(100) surface of Si$_{0.5}$Ge$_{0.5}$, reconstructed p(2×2) with buckled dimers and initially bare, after adsorbing 9.8 Br per square nanometre, reaction Br(g) → Br(surface), 1.23 nm² cell
functional: r²SCAN+rVV10
remark: this method missed its lab check on metals; a rebuilt layer, which a real surface needn't reach; one random arrangement of the alloy
mean energy of reaction for building up this coverage from zero: -2.97 eV

(0001) face of α-quartz SiO$_{2}$ with 9.7 geminal silanols per nm², after 9.7 OH per nm² were substituted by Cl, reaction OH(surface) + HCl(g) → Cl(surface) + H2O(g), 1.44 nm² cell
functional: rev-vdW-DF2//r²SCAN+rVV10
remark: not checked against measurements; a rebuilt layer, which a real surface needn't reach
mean energy of reaction for building up this coverage from zero: 0.44 eV
mean ΔE$_{rxn}$ from 6.3 nm⁻² up to this coverage: 0.47 eV

F-covered ZrN(100) at a coverage of 2.4 F atoms/nm², starting from the clean surface, reaction 1/2 F2(g) → F(surface), 0.84 nm² cell
functional: RPBE//r²SCAN+rVV10
remark: not checked against measurements
mean energy of reaction for building up this coverage from zero: -4.71 eV
mean ΔE$_{rxn}$ from 1.2 nm⁻² up to this coverage: -4.67 eV

hydroxylated bixbyite Y$_{2}$O$_{3}$(111) surface bearing 3.1 bridging OH/nm², after 3.1 OH/nm² were substituted by Br, reaction OH(surface) + HBr(g) → Br(surface) + H2O(g), 1.94 nm² cell
functional: rev-vdW-DF2//r²SCAN+rVV10
remark: not checked against measurements
mean energy of reaction for building up this coverage from zero: -0.66 eV
mean ΔE$_{rxn}$ from 2.1 nm⁻² up to this coverage: -0.19 eV

initially bare NiSi(010) surface (Pnma, shortest axis b) at an adsorbed N coverage of 3.5 nm⁻², reaction NH3(g) → N(surface) + 3/2 H2(g), 1.13 nm² cell
functional: rev-vdW-DF2//r²SCAN+rVV10
remark: not checked against measurements; a rebuilt layer, which a real surface needn't reach; the starting surface has a lower form
mean energy of reaction for building up this coverage from zero: -0.19 eV

initially bare MgO(100) in which 2.8 O per nm² have been substituted by S, reaction O(surface) + 1/2 S2(g) → S(surface) + 1/2 O2(g), 1.41 nm² cell
functional: HSE06//r²SCAN+rVV10
remark: not checked against measurements
mean energy of reaction for building up this coverage from zero: 1.88 eV

initially bare tetragonal SrTiO3(001), TiO2-ended, after adsorbing 5.0 HF per nm², reaction HF(g) → HF(surface, split or whole), 1.21 nm² cell
functional: RPBE//r²SCAN+rVV10
remark: not checked against measurements; a rebuilt layer, which a real surface needn't reach
mean energy of reaction for building up this coverage from zero: -1.44 eV
mean ΔE$_{rxn}$ from 2.5 nm⁻² up to this coverage: -1.36 eV

initially bare Ta(110), after adsorbing 26.1 O per nm², reaction O(g) → O(surface), 0.92 nm² cell
functional: rev-vdW-DF2//r²SCAN+rVV10
remark: r2SCAN+rVV10 missed its lab check; a rebuilt layer, which a real surface needn't reach
mean energy of reaction for building up this coverage from zero: -7.47 eV

β-Si$_{3}$N$_{4}$(10$\bar{1}$0) with surface densities of 4.5 nm⁻² NH$_{2}$ and 4.5 nm⁻² NH, following replacement of 1.5 nm⁻² NH$_{2}$ with Br, reaction NH2(surface) + 1/2 Br2(g) → Br(surface) + 1/2 N2(g) + H2(g), 1.32 nm² cell
functional: RPBE//r²SCAN+rVV10
remark: not checked against measurements
mean energy of reaction for building up this coverage from zero: 0.17 eV

Ge(100)-(2×1), with one Cl on each dimer atom, after replacing 0.8 Cl per nm² by F, reaction Cl(surface) + 1/2 F2(g) → F(surface) + 1/2 Cl2(g), 1.28 nm² cell
functional: rev-vdW-DF2//r²SCAN+rVV10
remark: r2SCAN+rVV10 missed its lab check on metals
mean energy of reaction for building up this coverage from zero: -1.46 eV

HCl-modified α-MoO$_{3}$(010) (5.4 molecules/nm² adsorbed on the bare surface), reaction HCl(g) → HCl(surface, split or whole), 1.29 nm² cell
functional: rev-vdW-DF2//r²SCAN+rVV10
remark: not checked against measurements; a rebuilt layer, which a real surface needn't reach; the slab may be too thin
mean energy of reaction for building up this coverage from zero: -0.32 eV
mean ΔE$_{rxn}$ from 3.1 nm⁻² up to this coverage: -0.36 eV

I-covered TiN(100) at a coverage of 11.2 I atoms/nm², starting from the clean surface, reaction HI(g) → I(surface) + 1/2 H2(g), 0.71 nm² cell
functional: r²SCAN+rVV10
remark: not checked against measurements; a rebuilt layer, which a real surface needn't reach
mean energy of reaction for building up this coverage from zero: -0.98 eV

reconstructed clean C54-TiSi$_{2}$(001) after adsorption of 11.5 F per nm², reaction F(g) → F(surface), 1.57 nm² cell
functional: r²SCAN+rVV10
remark: not checked against measurements; a rebuilt layer, which a real surface needn't reach
mean energy of reaction for building up this coverage from zero: -5.29 eV

W(110) + 1.2 S/nm² (adsorbed on the bare surface), reaction S(g) → S(surface), 0.85 nm² cell
functional: rev-vdW-DF2//r²SCAN+rVV10
remark: r2SCAN+rVV10 missed its lab check
mean energy of reaction for building up this coverage from zero: -6.25 eV

Si(100)-(2×1), with one Br on each dimer atom, after replacing 1.7 Br per nm² by F, reaction Br(surface) + HF(g) → F(surface) + HBr(g), 1.18 nm² cell
functional: rev-vdW-DF2//r²SCAN+rVV10
remark: r2SCAN+rVV10 missed its lab check on metals
mean energy of reaction for building up this coverage from zero: -0.14 eV
mean ΔE$_{rxn}$ from 0.8 nm⁻² up to this coverage: -0.14 eV

Al(100) + 9.4 S/nm² (adsorbed on the bare surface), reaction 1/2 S2(g) → S(surface), 1.27 nm² cell
functional: r²SCAN+rVV10
remark: this method missed its lab check; a rebuilt layer, which a real surface needn't reach
mean energy of reaction for building up this coverage from zero: -2.62 eV
mean ΔE$_{rxn}$ from 6.3 nm⁻² up to this coverage: -2.48 eV

Au(100) + 11.9 Cl/nm² (adsorbed on the bare surface), reaction HCl(g) → Cl(surface) + 1/2 H2(g), 1.34 nm² cell
functional: rev-vdW-DF2//r²SCAN+rVV10
remark: r2SCAN+rVV10 missed its lab check; a rebuilt layer, which a real surface needn't reach
mean energy of reaction for building up this coverage from zero: 0.01 eV

HBr-dosed m-ZrO$_{2}$($\bar{1}$11), initially clean, at an uptake of 10.5 HBr nm⁻², reaction HBr(g) → HBr(surface, split or whole), 1.33 nm² cell
functional: HSE06//r²SCAN+rVV10
remark: not checked against measurements; a rebuilt layer, which a real surface needn't reach
mean energy of reaction for building up this coverage from zero: -0.69 eV
mean ΔE$_{rxn}$ from 6.8 nm⁻² up to this coverage: 0.11 eV

7.5 HCl nm⁻² on initially bare 4H-SiC(11$\bar{2}$0), reaction HCl(g) → HCl(surface, split or whole), 1.07 nm² cell
functional: r²SCAN+rVV10
remark: this method missed its lab check on metals
mean energy of reaction for building up this coverage from zero: -3.49 eV
mean ΔE$_{rxn}$ from 3.7 nm⁻² up to this coverage: -3.39 eV

reconstructed fluorinated h-La$_{2}$O$_{3}$(0001) with F, after adsorption of 1.7 HF per nm², reaction HF(g) → HF(surface, split or whole), 1.20 nm² cell
functional: r²SCAN+rVV10
remark: not checked against measurements; a rebuilt layer, which a real surface needn't reach
mean energy of reaction for building up this coverage from zero: -1.39 eV
mean ΔE$_{rxn}$ from 0.8 nm⁻² up to this coverage: -1.44 eV

initially bare Ru(10-10), after adsorbing 1.1 I per nm², reaction 1/2 I2(g) → I(surface), 0.92 nm² cell
functional: rev-vdW-DF2//r²SCAN+rVV10
remark: r2SCAN+rVV10 missed its lab check; r2SCAN+rVV10's magnetism here may be an artefact
mean energy of reaction for building up this coverage from zero: -2.41 eV

originally unterminated anatase TiO$_{2}$(001) in which 5.5 oxygen atoms per nm² have each been exchanged for 2 bromine, reaction O(surface) + Br2(g) → 2 Br(surface) + 1/2 O2(g), 1.28 nm² cell
functional: HSE06//r²SCAN+rVV10
remark: not checked against measurements; a rebuilt layer, which a real surface needn't reach; the starting surface has a lower form
mean energy of reaction for building up this coverage from zero: 0.46 eV

GaN (10$\bar{1}$0) slab with every top Ga bonded to one NH$_{2}$ and every top N to one H, after swapping 1.0 NH$_{2}$/nm² for Cl, reaction NH2(surface) + HCl(g) → Cl(surface) + NH3(g), 0.99 nm² cell
functional: HSE06//r²SCAN+rVV10
remark: not checked against measurements
mean energy of reaction for building up this coverage from zero: -1.15 eV

Nb(110) + 6.5 Br/nm² (adsorbed on the bare surface), reaction Br(g) → Br(surface), 0.92 nm² cell
functional: r²SCAN+rVV10
remark: this method missed its lab check
mean energy of reaction for building up this coverage from zero: -4.55 eV

Ag(111) + 10.4 O/nm² (adsorbed on the bare surface), reaction H2O(g) → O(surface) + H2(g), 0.86 nm² cell
functional: rev-vdW-DF2//r²SCAN+rVV10
remark: r2SCAN+rVV10 missed its lab check; a rebuilt layer, which a real surface needn't reach
mean energy of reaction for building up this coverage from zero: 1.98 eV

O-covered RuAl(110) at a coverage of 12.0 O atoms/nm², starting from the clean surface, reaction H2O(g) → O(surface) + H2(g), 1.00 nm² cell
functional: rev-vdW-DF2//r²SCAN+rVV10
remark: r2SCAN+rVV10 missed its lab check; a rebuilt layer, which a real surface needn't reach; r2SCAN+rVV10's magnetism here may be an artefact
mean energy of reaction for building up this coverage from zero: -1.30 eV

initially clean Cu$_{2}$O(111) with 2.4 nm⁻² of O replaced, each by 2 Cl, reaction O(surface) + 2 HCl(g) → 2 Cl(surface) + H2O(g), 1.24 nm² cell
functional: RPBE//r²SCAN+rVV10
remark: not checked against measurements; a rebuilt layer, which a real surface needn't reach
mean energy of reaction for building up this coverage from zero: -2.11 eV
mean ΔE$_{rxn}$ from 0.8 nm⁻² up to this coverage: -1.73 eV

initially bare Ir(100), after adsorbing 10.2 I per nm², reaction 1/2 I2(g) → I(surface), 1.18 nm² cell
functional: rev-vdW-DF2//r²SCAN+rVV10
remark: r2SCAN+rVV10 missed its lab check; a rebuilt layer, which a real surface needn't reach
mean energy of reaction for building up this coverage from zero: -1.35 eV
mean ΔE$_{rxn}$ from 6.8 nm⁻² up to this coverage: -0.29 eV

initially bare AlN(10-10), after adsorbing 8.6 Cl per nm², reaction 1/2 Cl2(g) → Cl(surface), 0.93 nm² cell
functional: rev-vdW-DF2//r²SCAN+rVV10
remark: not checked against measurements; a rebuilt layer, which a real surface needn't reach
mean energy of reaction for building up this coverage from zero: -1.81 eV
mean ΔE$_{rxn}$ from 6.5 nm⁻² up to this coverage: -0.76 eV

initially bare m-WO$_{3}$(001) at an oxygen replacement density of 1.8 nm⁻², with 2 Cl taking the place of each O, reaction O(surface) + Cl2(g) → 2 Cl(surface) + 1/2 O2(g), 1.08 nm² cell
functional: HSE06//r²SCAN+rVV10
remark: not checked against measurements
mean energy of reaction for building up this coverage from zero: 0.54 eV

Pd(100) + 13.2 Cl/nm² (adsorbed on the bare surface), reaction HCl(g) → Cl(surface) + 1/2 H2(g), 1.21 nm² cell
functional: rev-vdW-DF2//r²SCAN+rVV10
remark: r2SCAN+rVV10 missed its lab check; a rebuilt layer, which a real surface needn't reach; its electronic state is in doubt; r2SCAN+rVV10's magnetism here may be an artefact
mean energy of reaction for building up this coverage from zero: -0.39 eV

Rh(100) + 13.9 H/nm² (adsorbed on the bare surface), reaction 1/2 H2(g) → H(surface), 1.15 nm² cell
functional: RPBE//r²SCAN+rVV10
remark: r2SCAN+rVV10 missed its lab check; r2SCAN+rVV10's magnetism here may be an artefact
mean energy of reaction for building up this coverage from zero: -0.32 eV
mean ΔE$_{rxn}$ from 10.5 nm⁻² up to this coverage: -0.27 eV